Simulation summary

r2SCAN meta-GGA predicts that diffusion of the Sc self-interstitial along the coincidence interface of Al3Sc(111) with N-terminated wurtzite AlN(000-1) (matched at 4:13 surface cells, rotated by 13.9°, AlN strained by 3.2% and 3.2%) (remark: this method missed its lab check; an idealized interface; the defect's lowest form includes an antisite, and might come apart) has a defect segregation energy with respect to bulk Al3Sc (negative = bound) of -4.11 eV.